DFT results

The reaction Ru(tmm)(CO)3 → C7H5O3Ru* + H* (by C-H scission; Ru(tmm)(CO)3 = tricarbonyl(trimethylenemethane)ruthenium) at a full inhibitor layer of butyl(dimethylamino)dimethylsilane (bound by SiMe2(nBu)(NMe2) → SiC8H20N* + ½ H2; 1.9 per nm²) on Ru (0001), bare (cell footprint 1.57 nm²) was studied in rev-vdW-DF2//r2SCAN+rVV10 (remark: not checked against measurements; no path to this product was searched; the inhibitors move aside, over an unknown barrier), where its reaction energy from the separated reactants to the adsorbed products equals -2.87 eV.
Within r2SCAN+rVV10, the reaction C2H5O* + H2O → EtOH + OH* at a full inhibitor layer of ethanol (bound by EtOH + OH* → C2H5O* + H2O; 3.4 per nm²) on amorphous WO3 with an OH density of 4.1 nm⁻², as a model of native W oxide (cell footprint 1.46 nm²) (remark: this method missed its lab check on layers' densities and losses; one patch of a glass that a learned potential made) is found to have a reaction energy from the separated reactants to the adsorbed products of 0.16 eV, a reaction energy to the fully separated products, referenced to the separated reactants of 0.33 eV, a reaction energy from the separated reactants to the separated products, with the surface annealed of 0.12 eV and a desorption energy E_des of the gas-phase product of 0.17 eV.
Within r2SCAN+rVV10, the reaction Ru(cymene)(chd) → Ru(cymene)* + chd* (Ru(cymene)(chd) = (1,3-cyclohexadiene)(p-cymene)ruthenium) at a full inhibitor layer of acetylacetone (enol) (bound by Hacac → C5H7O2* + ½ H2; 3.4 per nm²) on bare (100) face of TiN (cell footprint 1.78 nm²) (remark: not checked against measurements; a surface atom is drawn up, over an unknown barrier; from a constrained structure, not a true saddle; its electronic state is in doubt) is found to have an activation energy from the adsorbed state of 7.08 eV.
Within r2SCAN+rVV10, the reaction Mo(C6H6)2 → C12H11Mo* + H* (by C-H scission) at a full inhibitor layer of aniline (bound by aniline → C6H6N* + ½ H2; 2.7 per nm²) on bare W(110) (1.48 nm² cell) (remark: not checked against measurements; a structure isn't fully relaxed; the inhibitors move aside, over an unknown barrier) is found to have an apparent activation energy relative to the separated reactants of 0.44 eV, a ΔETS = ETS(with inhibitor) − ETS(without inhibitor), best site on each surface of 4.29 eV and a reaction energy from the separated reactants to the adsorbed products of -0.70 eV.
Within rev-vdW-DF2//r2SCAN+rVV10, HfCl4 adsorbed on a full inhibitor layer of (dimethylamino)trimethylsilane (bound by SiMe3(NMe2) + H* → SiC3H9* + C2H7N; 3.4 per nm²) on Si(100)-(2×1) surface with one OH and one H per dimer and all OH groups aligned on one side of the row (cell footprint 1.18 nm²) (remark: not checked against measurements) is found to have an E_ads of the molecule (negative = bound) of -0.28 eV.
Bis(ethylcyclopentadienyl)ruthenium adsorbed on a full inhibitor layer of 3-hexyne (bound by hexyne + H* → C6H11*; 2.7 per nm²), less one molecule per cell, on amorphous MoO3 surface bearing 4.1 OH groups per square nanometer, a model of the native oxide on Mo metal (cell footprint 1.46 nm²) was studied in transition-state theory on HSE06-D3(BJ)//r2SCAN+rVV10 (remark: not checked against measurements; one patch of a glass that a learned potential made; with estimated vibrations), where its activation energy of non-dissociative desorption at 250 °C (Arrhenius) equals 0.73 eV, its log10[k_des,mol (s⁻¹)] at 150 °C equals 9.5, its log10[k_des,mol (s⁻¹)] at 250 °C equals 11.2 and its log10[k_des,mol (s⁻¹)] at 350 °C equals 12.3.
Within transition-state theory on HSE06-D3(BJ)//r2SCAN+rVV10, the reaction O-H* + MoCl5 → O-MoCl4* + HCl at a full inhibitor layer of bis(dimethylamino)dimethylsilane (bound by SiMe2(NMe2)2 + H* → SiC4H12N* + C2H7N; 1.7 per nm²), less one molecule per cell, on a-HfO2 (6.7 OH/nm²) (supercell area 1.19 nm², p_gas = 10 Pa) (remark: not checked against measurements; an unconfirmed saddle; its electronic state is in doubt; one patch of a glass that a learned potential made; with estimated vibrations) is found to have a log10 of the site-normalized net reaction rate in s⁻¹ at 250 °C, with competing channels neglected of 4.1, a log10 of the site-normalized net reaction rate in s⁻¹ at 400 °C, with competing channels neglected of 4.1 and a log10 of the site-normalized net reaction rate in s⁻¹ at 550 °C, with competing channels neglected of 4.0.
The reaction Mo(CO)6 → Mo(CO)5* + CO on OCH3-terminated α-cristobalite SiO2(101) (4.9 OCH3/nm²) (cell footprint 1.63 nm²) was studied in rev-vdW-DF2//r2SCAN+rVV10 (remark: r2SCAN+rVV10 missed its lab check on barriers; a lower, reacted state exists), where its activation energy from the adsorbed state equals 1.43 eV.
Within transition-state theory on r2SCAN+rVV10, the reaction Ru(dmpd)2 → Ru(dmpd)* + dmpd* (Ru(dmpd)2 = bis(2,4-dimethylpentadienyl)ruthenium) on bare Cu(111) (1.48 nm² cell, gas at 10 Pa) (remark: this method missed its lab check on sticking probabilities; crowded by its periodic images; from a constrained structure, not a true saddle; the product can fall back, so it assumes a further step that takes 1 s; with estimated vibrations) is found to have a log10 of the site-normalized net reaction rate in s⁻¹ at 150 °C, with competing channels neglected of -3.9, a log10 of the site-normalized net reaction rate in s⁻¹ at 250 °C, with competing channels neglected of -2.9, a log10 of the site-normalized net reaction rate in s⁻¹ at 350 °C, with competing channels neglected of -3.0 and a log10 of the site-normalized net reaction rate in s⁻¹ at 450 °C, with competing channels neglected of -4.3.
Within transition-state theory on r2SCAN+rVV10, the reaction O-H* + HfCp(NMe2)3 → O-Hf(C5H5)(NMe2)2* + HNMe2 (HfCp(NMe2)3 = (cyclopentadienyl)tris(dimethylamido)hafnium) on hydroxylated hexagonal La2O3(0001), with 10.0 OH per nm² (1.20 nm² cell, gas at 10 Pa) (remark: this method missed its lab check on sticking probabilities; includes a rearrangement of the surface; the slab has a lower form; the surface has many forms, and lower ones may exist) is found to have an activation energy for reaction out of the adsorbed state from the Arrhenius equation at 250 °C of 0.23 eV, a lg(A/s⁻¹) for the forward reaction of the adsorbed reactant, T = 250 °C of 13.5 and a log k (base 10, k in s⁻¹) for the surface reaction from the adsorbed state at 250 °C of 11.3.
Within transition-state theory on optB88-vdW//r2SCAN+rVV10, the reaction [C4H9S]* + Ru(EtCp)2 → EtCp* + [C4H9S]Ru(EtCp) (Ru(EtCp)2 = bis(ethylcyclopentadienyl)ruthenium) at a full inhibitor layer of butanethiol (bound by BuSH → C4H9S* + ½ H2; 7.0 per nm²) on Rh (111), bare (supercell area 0.99 nm², p_gas = 10 Pa) (remark: not checked against measurements; a structure isn't fully relaxed; a surface atom is drawn up, over an unknown barrier; an inhibitor lifts off the surface, over an unknown barrier; from a constrained structure, not a true saddle; its electronic state is in doubt; r2SCAN+rVV10's magnetism here may be an artefact; the final products' energy is unknown; with estimated vibrations) is found to have a log10 of the site-normalized net reaction rate in s⁻¹ at 150 °C, with competing channels neglected of -47.4, a log10 of the site-normalized net reaction rate in s⁻¹ at 250 °C, with competing channels neglected of -38.6 and a log10 of the site-normalized net reaction rate in s⁻¹ at 350 °C, with competing channels neglected of -32.6.
The reaction O-[C8H11O2Si]* + MoCl5 → O-MoCl4* + [C8H11O2Si]Cl at a full inhibitor layer of trimethoxy(phenyl)silane (bound by SiPh(OMe)3 + H* → SiC8H11O2* + CH4O; 1.8 per nm²) on a-Al2O3 (7.2 OH/nm²) (supercell area 1.11 nm², p_gas = 10 Pa) was studied in transition-state theory on HSE06-D3(BJ)//r2SCAN+rVV10 (remark: not checked against measurements; a product has no bond to the surface, and might desorb; an unconfirmed saddle; one patch of a glass that a learned potential made; the slab has a lower form; with estimated vibrations), where its decadic logarithm of the reverse reaction rate constant, k in s⁻¹, at 400 °C equals 3.4.
H2O adsorbed on a full inhibitor layer of (dimethylamino)trimethylsilane (bound by SiMe3(NMe2) + H* → SiC3H9* + C2H7N; 2.8 per nm²) on wurtzite-structure (B4) CoO(0001) with 5.7 bridging OH per nm², standing in for the native oxide of cobalt (cell footprint 1.40 nm²) was studied in optB88-vdW//r2SCAN+rVV10 (remark: r2SCAN+rVV10 missed its lab check on layers' densities and losses; includes a rearrangement of the surface; this method nearly closes the oxide's gap), where its E_ads of the molecule (negative = bound) equals -0.49 eV.
Mo(CO)6 adsorbed on a full inhibitor layer of benzenethiol (bound by PhSH → C6H5S* + ½ H2; 2.0 per nm²), less one molecule per cell, on Mo (110), bare (cell footprint 1.54 nm²) was studied in transition-state theory on optB88-vdW//r2SCAN+rVV10 (remark: not checked against measurements; the adsorbed molecule has taken so much charge that it has all but reacted; with estimated vibrations), where its activation energy of non-dissociative desorption at 250 °C (Arrhenius) equals 4.62 eV, its log10[k_des,mol (s⁻¹)] at 150 °C equals -34.6, its log10[k_des,mol (s⁻¹)] at 250 °C equals -24.0 and its log10[k_des,mol (s⁻¹)] at 350 °C equals -16.9.
The reaction Hf(NMe2)4 → Hf(NMe2)3* + NMe2* (Hf(NMe2)4 = tetrakis(dimethylamido)hafnium) at a full inhibitor layer of aniline (bound by aniline → C6H6N* + ½ H2; 3.9 per nm²), less one molecule per cell, on bare c-TaN(100) (distorted) (supercell area 1.54 nm², p_gas = 10 Pa) was studied in transition-state theory on optB88-vdW//r2SCAN+rVV10 (remark: not checked against measurements; a structure isn't fully relaxed; an upper limit; from a constrained structure, not a true saddle; its electronic state is in doubt; the final products' energy is unknown; the ideal slab's distortion is peculiar to this cell; the true top may be higher; with estimated vibrations), where its log10 of the site-normalized net reaction rate in s⁻¹ at 150 °C, with competing channels neglected equals -31.4, its log10 of the site-normalized net reaction rate in s⁻¹ at 250 °C, with competing channels neglected equals -26.7 and its log10 of the site-normalized net reaction rate in s⁻¹ at 350 °C, with competing channels neglected equals -23.5.
Within optB88-vdW//r2SCAN+rVV10, the reaction [C4H9S]* + Ru(tmm)(CO)3 → [C4H9S]Ru(tmm)(CO)2* + CO (Ru(tmm)(CO)3 = tricarbonyl(trimethylenemethane)ruthenium) at a full inhibitor layer of butanethiol (bound by BuSH → C4H9S* + H*; 2.5 per nm²) on bare TiC(100) (1.21 nm² cell) (remark: not checked against measurements; a spectator ligand has slipped on or left its metal; from a constrained structure, not a true saddle) is found to have an apparent activation energy relative to the separated reactants of 0.94 eV and an activation energy from the adsorbed state of 1.74 eV.
The reaction O-H* + MoO2Cl2 → O-MoO2Cl* + HCl at a full inhibitor layer of (dimethylamino)trimethylsilane (bound by SiMe3(NMe2) + H* → SiC3H9* + C2H7N; 3.3 per nm²), less one molecule per cell, on Si0.5Ge0.5(100), with OH on each dimer's Si and H on its Ge, on alternate sides of the row (1.22 nm² cell, gas at 10 Pa) was studied in transition-state theory on r2SCAN+rVV10 (remark: not checked against measurements; one random arrangement of the alloy; with estimated vibrations), where its log10 of the site-normalized net reaction rate in s⁻¹ at 250 °C, with competing channels neglected equals 0.6, its log10 of the site-normalized net reaction rate in s⁻¹ at 400 °C, with competing channels neglected equals 0.2 and its log10 of the site-normalized net reaction rate in s⁻¹ at 550 °C, with competing channels neglected equals 0.1.